DFT results

* MoF5* dissociation to MoF4* + F* on CO/Mo(110) with 10.7 CO species/nm², slab cell with a surface area of 1.12 nm²: RPBE//rev-vdW-DF2 (remark: the reactant is unbound in this method, so this means little) activation barrier from the adsorbed reactant 0.10 eV
* Si-rich hydrogenated amorphous silicon nitride (a-SiN:H, 13 at.% H, Si52N56H16 supercell), reaction Si-N + HCl → Si-Cl + H-N of one molecule with one Si-N bond, at one 1.76 Å bond picked for a low product, with the attacked Si bonded to 1 H, 2 N and 1 Si, and the leaving N to 3 Si at angles of 119° and 125° to the bond, before the molecule comes: r2SCAN+rVV10 (remark: the glass is a bond-switching model) Bader charge of the attacked Si 2.19 e, Bader charge of the leaving N -2.31 e
* short-circuited TiN(111)/Pca2_1-Hf0.5Zr0.5O2(001)/TiN(111) heterostructure with each electrode terminated by its N plane, 8 cation planes thick, ordered alloy, rock-salt TiN strained to fit the film, abrupt single-domain model, polarization counted from cubic fluorite, with 1 O added for each outermost cation at its top interface, polarized away from the top interface, planes counted from the interface that the polarization points away from: r2SCAN+rVV10 (remark: not checked against measurements; an electrode reconstructed) mean cation Bader charge in cation plane 1 2.66 e, mean cation Bader charge in cation plane 2 2.67 e, mean cation Bader charge in cation plane 3 2.67 e, mean cation Bader charge in cation plane 4 2.67 e, mean cation Bader charge in cation plane 5 2.67 e, mean cation Bader charge in cation plane 6 2.68 e
* β polymorph of Ga2O3 (C2/m) with 6.3×10²⁰ selenium atoms per cm³ in place of 1.11% of its oxygen atoms, periodic neutral doping, site next to 3 Ga atoms (1 tetrahedral), host r2SCAN lattice, without spin-orbit coupling: r²SCAN (remark: not checked against measurements) band velocity relative to the undoped band's (corrected for the array's band folding, conduction band, at the level that one electron per dopant would reach) 1.01, spectral weight kept by the unfolded band (conduction band, at the level that one electron per dopant would reach) 97 %, share of the band on Se (conduction band, at the level that one electron per dopant would reach) 0.9 %, share of the band on the replaced atom before doping (conduction band, at the level that one electron per dopant would reach) 0.6 %